Computed values

PdCuIn [#156]
functional: DFT-LDA
average volume per atom: 15.0 A^3/atom